Computed values

r²SCAN on HSE06 geometries predicts that interstitial Si in β-Si3N4 (P63/m) (charge -1, spin 1/2, about Cs symmetry, nucleus: N with 3 Si at 1.73 to 1.75 Å, 2.96 Å from the atom with the most spin, mean of 2 alike) has a ¹⁴N quadrupole coupling constant e²qQ/h of -2.47 MHz and a spin density integrated over the atom's Voronoi cell of 0.029 electrons.